Computed values

* bare W(110) versus amorphous Si₃N₄ with surface densities of 4.3 nm⁻² NH₂ and 4.3 nm⁻² NH, initial uptake of tetrakis(dimethylamido)hafnium after the inhibitor HCOOH (100 Pa; a layer with a one-molecule gap in each cell wherever it stays), gas-phase precursor at a pressure of 10 Pa: transition-state theory on r2SCAN+rVV10 (no better than guessing on published processes) (remark: this method missed its lab check on sticking probabilities; first steps on ideal surfaces, not a film's selectivity; one patch of a glass that a learned potential made; the slab has a lower form; this approach missed its lab check on selectivity; uptake on Si3N4 is rough; uptake on W(110) may be too high) log10 of the relative uptake rate on W(110) versus Si₃N₄ at 150 °C -6.7, log10 of the relative uptake rate on W(110) versus Si₃N₄ at 250 °C -5.6